DFT results

crystal & symmetry & functional & highest longitudinal-optic (LO) polar mode frequency [1/cm] \\
\hline
Zn$_{4}$P$_{6}$ON$_{12}$ & I-43m & r²SCAN & 1156 \\
Mg6NiFeO8 & Pmmm & r2SCAN+U and HSE06 & 693 \\
LuSF & R-3m & r²SCAN & 355 \\
Cd$_{3}$ZnS$_{4}$ & P-43m & r²SCAN & 307 \\
Cu$_{2}$HfSe$_{3}$ & C2/m & r²SCAN & 249 \\
ThPtSn & F-43m & r²SCAN & 143 \\
TlVO$_{2}$(SO$_{4}$)·3H$_{2}$O & P2$_{1}$ & r²SCAN & 3682 \\
Bi(BF$_{4}$)$_{3}$ & P6$_{3}$/m & r²SCAN & 1316 \\
C14H18O12S2Zn & P-1 & r2SCAN and r2SCAN+rVV10 & 3691 \\
Cr2WF8 & P-1 & r2SCAN+U and HSE06 & 640 \\
K$_{2}$PtSe$_{2}$ & Immm & r2SCAN and r2SCAN+rVV10 & 233 \\
YAs$_{3}$O$_{9}$ & Cc & r²SCAN & 1022 \\
brownmillerite Sr$_{2}$Fe$_{2}$O$_{5}$ & Pbcm & r2SCAN+U and HSE06 & 715 \\
Sr$_{2}$CaSe$_{3}$ & P-3m1 & r2SCAN and r2SCAN+rVV10 & 250 \\
Sr$_{3}$AlHO$_{4}$ & I4/mcm & r²SCAN & 1062 \\
PdAs$_{2}$O$_{6}$ & Pmna & r²SCAN & 923 \\